Computed values

scalar-relativistic r2SCAN predicts that an isolated system of one neutral technetium atom and one neutral cadmium atom (lowest electronic state located, positive if the negative end points away from Cd) has a dipole moment (0.8 Å apart) of -0.53 D, a dipole moment (0.9 Å apart) of -0.68 D, a dipole moment (1 Å apart) of -1.01 D, a dipole moment (1.1 Å apart) of -1.39 D, a dipole moment (1.2 Å apart) of -1.28 D and a dipole moment (1.3 Å apart) of -0.70 D.
PBEsol on HSE06 geometries predicts that a vacancy of Ga in InGaZnO4 in P2/m (Ga and Zn ordered in rows, charge 0, spin 1/2, about C1 symmetry, nucleus: In with 6 O at 2.13 to 2.22 Å, 4.74 Å from the atom with the most spin) (remark: the state is in doubt; the isotropic part lacks core polarization) has an isotropic ¹¹⁵In hyperfine coupling a of -8.44 MHz and an axial ¹¹⁵In hyperfine coupling b (A∥ = a + 2b) of -0.24 MHz.
r2SCAN+rVV10//rev-vdW-DF2 gives the reaction Ru(cod)(CO)3* + O* → Ru(CO)3* + cyclo[CH(O)CH2CH2CHCHCH2CH2CH]* on Ru(0001) (cod: 1,5-cyclooctadiene) (remark: this method puts whole depositions too far uphill; a ligand is bound by another atom than usual) a reaction energy (each species adsorbed separately) of 0.67 eV.
a collision-limit estimate on CCSD(T)//PBE0-D3(BJ) gives the gas-phase reaction CrO2Cl2 → CrOCl2 + O (remark: not checked against measurements; the program warned about an electronic state; a large T1 diagnostic) a log10 of an upper bound on the high-pressure rate constant in s⁻¹ (200 °C) of -25.0, a log10 of an upper bound on the high-pressure rate constant in s⁻¹ (300 °C) of -17.4 and a log10 of an upper bound on the high-pressure rate constant in s⁻¹ (400 °C) of -12.1.
PBEsol (partly with r2SCAN force constants) + T-matrix and Boltzmann transport gives zinc on the carbon site in 4H-silicon carbide (polytype 4H, site C_h, q = -1, unpaired electrons: 1, carrier scattering excluded, direction-averaged) (remark: the same calculation in r2SCAN missed its lab check on dopants that give free carriers; the defect's scattering is probably a little low; leaves out scattering by the defect's spin or reorientation; rough, as its electronic state depends on the k-points; sensitive to a small gap between the defect's levels) a lattice thermal conductivity at 300 K (1e17 defects/cm³) of 418 W/(m K), a lattice thermal conductivity at 300 K (1e18 defects/cm³) of 374 W/(m K), a lattice thermal conductivity at 300 K (1e19 defects/cm³) of 252 W/(m K) and a lattice thermal conductivity at 300 K (1e20 defects/cm³) of 108 W/(m K).
transition-state theory on optB88-vdW//r2SCAN+rVV10 predicts that the reaction [C10H22Si]H* + RuO4 → [C10H22Si]ORuO2(OH)* at a full inhibitor layer of (dimethylamino)dimethyl(octyl)silane (bound by SiMe2(nOct)(NMe2) + H* → SiC10H23* + C2H7N; 0.7 per nm²) on methylated amorphous SiO2 (a model of SiOCH), with 2.8 Si-CH3 and 1.4 OH per nm² (1.45 nm² cell, gas at 10 Pa) (remark: not checked against measurements; one patch of a glass that a learned potential made; the slab may have a lower form; with estimated vibrations) has a Arrhenius activation energy of the reaction from the adsorbed state (250 °C) of 0.83 eV, a log10 of the rate constant of the reaction from the adsorbed state in s⁻¹ (250 °C) of 4.2, a log10 of the reverse rate constant in s⁻¹ (250 °C) of 3.0 and a log10 of the forward rate per site in s⁻¹, ignoring the reverse reaction (250 °C) of -3.1.
PBEsol on HSE06 geometries gives iron on the zirconium site in m-zirconia (charge -1, spin 5/2, about C1 symmetry, nucleus: O with 3 Zr at 2.12 to 2.20 Å and 1 Fe at 2.34 Å, 2.34 Å from the atom with the most spin) an isotropic ¹⁷O hyperfine coupling a of -6.67 MHz, an axial ¹⁷O hyperfine coupling b (A∥ = a + 2b) of -1.78 MHz, a quadrupole coupling eQVzz/h of ¹⁷O of -1.25 MHz and a net spin on the atom (in its Voronoi cell) of 0.052 electrons.
vdW-DF2 predicts that Si2Cl6 on the bare tantalum (110) surface (adsorbed without dissociation, 0.81/nm²) (remark: the same calculation in r2SCAN+rVV10 missed its lab check; at best metastable, as a reacted form is lower in r2SCAN+rVV10) has an adsorption energy (negative if bound) of -0.41 eV.
PBEsol + Landauer transport gives the fcc Ir(111) / 7 atomic planes of N-terminated rock-salt TiN(111) / fcc Ir(111) junction (listed from the bottom up, matched at 16:13:16 surface cells, strained by up to 0.5%, each crystal's close-packed rows turned from the last one's by 14° then 14°, the two leads twinned) (remark: the same calculation in r2SCAN missed its lab check on sharp joins of pure metals; an idealized interface; a lower structure may exist) a specific resistance of 2.03 fΩ m², a mean electron reflection probability of 79.5 % and a Landauer conductance per area of 0.3905 ×10¹⁵ S/m².
harmonic transition-state theory on RPBE//rev-vdW-DF2 predicts that the reaction MoOCl4* → MoCl4* + O* on Mo(110) precovered with 5.3 H per nm² (1.12 nm² cell) (remark: an adsorbed state may be short-lived; it may split as it lands; the saddle has no imaginary mode on a rigid slab; may be too fast, as any rise to the separated fragments isn't counted) has a log10 of the forward rate constant in s⁻¹ (200 °C) of 12.6, a log10 of the forward rate constant in s⁻¹ (300 °C) of 12.6 and a log10 of the forward rate constant in s⁻¹ (400 °C) of 12.6.
r2SCAN+rVV10 predicts that GaN(0001) after 3.8 HF per nm² adsorb on a surface having three Ga–OH and one Ga–H2O per four top-layer Ga atoms (1.05 nm² surface cell) (remark: a rebuilt layer, which a real surface needn't reach; the polar slab has an unscreened field; the starting surface has a lower form) has a mean Bader charge before the modification (surface O bonded to 1 H of the added atoms) of -1.26 e and a mean Bader charge after the modification (surface O bonded to 1 H of the added atoms) of -1.26 e.
PBEsol (partly with r2SCAN force constants) + T-matrix and Boltzmann transport predicts that interstitial Mo in C in Fd-3m (neutral, 1e20 defects/cm³) (remark: the same calculation in r2SCAN missed its lab check; from a small supercell, whose images affect the defect strongly) has a mean phonon-defect scattering rate (4 THz) of 6.1 ns⁻¹, a mean phonon-defect scattering rate (6 THz) of 180 ns⁻¹, a mean phonon-defect scattering rate (8 THz) of 550 ns⁻¹, a mean phonon-defect scattering rate (12 THz) of 94 ns⁻¹, a mean phonon-defect scattering rate (16 THz) of 180 ns⁻¹ and a mean phonon-defect scattering rate (24 THz) of 160 ns⁻¹.
r²SCAN predicts that polar orthorhombic (Pca21) ZrO2 with Ca on 3.12% of the cation sites and compensating vacancies on 1.56% of the O sites ((111) film, -3% biaxial strain, one Zr31CaO63 SQS) (remark: not checked against measurements) has a mean static permittivity (at fixed strain) of 26.0, a static permittivity normal to the film (at fixed strain) of 28.3, a mean optical permittivity of 4.97, a static permittivity along the long axis a (at fixed strain) of 20.5, a static permittivity along b (at fixed strain) of 25.2 and a static permittivity along the polar axis c (at fixed strain) of 32.2.
transition-state theory on r2SCAN+rVV10 gives AsH3 adsorbed on non-crystalline Al2O3 with 7.2 surface OH groups per square nanometer (1.11 nm² supercell) (remark: not checked against measurements; one patch of a glass that a learned potential made; the slab has a lower form) a Arrhenius activation energy of molecular desorption (250 °C) of 0.28 eV, a log10 of the prefactor of molecular desorption in s⁻¹ (250 °C) of 15.0, a log10 of the rate constant of molecular desorption in s⁻¹ (150 °C) of 11.6, a log10 of the rate constant of molecular desorption in s⁻¹ (250 °C) of 12.2, a log10 of the rate constant of molecular desorption in s⁻¹ (350 °C) of 12.7 and a log10 of the rate constant of molecular desorption in s⁻¹ (450 °C) of 13.0.
ωB97M-V//ωB97X-D3(BJ) gives the gas-phase dissociative electron attachment e⁻ + AlH2Ph → AlH2⁻ + Ph (remark: not checked against measurements) a thermochemical threshold energy at 0 K of 2.95 eV.
HSE06 gives a Ga dangling bond (backed by three As) with Si in place of the Ga near the interface of Al2O3 on In0.5Ga0.5As(110) (lower In0.5Ga0.5As (110) face against Al2O3, interface 2, 0.8 Å into In0.5Ga0.5As) (remark: one site in one model; this method missed its lab check) a transition level above valence band of In0.5Ga0.5As (+2/+1) of 0.11 eV and a transition level above valence band of In0.5Ga0.5As (+1/0) of 0.52 eV.
rev-vdW-DF2//r2SCAN+rVV10 gives the reaction CH3* + H* → CH4(g) (recombinative desorption) at the two atoms of one dimer (Si-CH3 and Si-H) on Si(001) 2x1 (rest of the surface covered with Cl) (2.36 nm² supercell) (remark: not checked against measurements; the reference surface relaxed to a lower form) a reaction energy (to the separated products) of 1.93 eV, a reaction energy (to the adsorbed products, before desorption) of 1.71 eV and a desorption energy of the gaseous product of 0.22 eV.
r2SCAN+rVV10//rev-vdW-DF2 predicts that O2 adsorbed on Rh(111) precovered with 1.9 (Cp) per nm² (1.57 nm² cell) (remark: the same calculation in rev-vdW-DF2 missed its lab check on clean surfaces; the slab's lower magnetic state isn't used) has an adsorption energy (negative if bound) of -1.95 eV.
optB88-vdW//r2SCAN+rVV10 predicts that the reaction [C5H7O2]* + Ru(tmm)(CO)3 → [C5H7O2]Ru(tmm)(CO)2* + CO (Ru(tmm)(CO)3 = tricarbonyl(trimethylenemethane)ruthenium) at a full inhibitor layer of acetylacetone (enol) (bound by Hacac → C5H7O2* + ½ H2; 2.7 per nm²) on bare copper(111) (1.48 nm² supercell) (remark: not checked against measurements; from a constrained structure, not a true saddle) has a transition-state energy (relative to the separated reactants) of 1.50 eV and an activation barrier (from the adsorbed state) of 2.00 eV.
ωB97M-V//ωB97X-D3(BJ) gives the gas-phase ion-pair formation e⁻ + TaCl4(NSi2H6) → TaCl3(NSi2H6)⁺ + Cl⁻ + e⁻ (remark: not checked against measurements) a thermochemical threshold energy at 0 K of 6.73 eV.
PBEsol predicts that the Si atom adsorbed on the Si-terminated C40-TaSi2(10-12) surface (most stable bulk-truncated termination) (remark: not checked against measurements; uses lower magnetic states in which it wasn't relaxed; this ideal face wouldn't be stable in equilibrium) has an effective formation energy (against the bulk, stoichiometric crystal at 300 °C) of 0.03 eV.
r²SCAN gives an O vacancy in amorphous In-Zn oxide (In:Zn = 1:2) (156-atom sample no. 4) (remark: a learned potential made the glass; not checked against measurements) a mean energy over all O sites, relative to the most stable form found (charge +2, each only locally relaxed) of 1.41 eV and a standard deviation of the energy over all O sites (charge +2, each only locally relaxed) of 0.63 eV.
ωB97M-V//ωB97X-D3(BJ) predicts that the gas-phase dissociation ZrCl3(OMe)⁻ → ZrCl2(OMe)⁻ + Cl (remark: not checked against measurements) has a dissociation energy at 0 K of 5.07 eV.
r²SCAN predicts that F migration by the interstitial mechanism in AuAl2 in Fm-3m (at the highest saddle for diffusion in three dimensions, F next to 3 Al) has a Bader charge of F of -0.96 e and a Bader volume of F of 10.7 Å³.